F2 H8 N1 P1 (space group F-43m) by AM05 (remark: doubtful: it includes the strain energy of another functional's geometry) → excess enthalpy over a mechanical mixture of P-43m H4NF and P-43m H4PF 25.09 meV atom⁻¹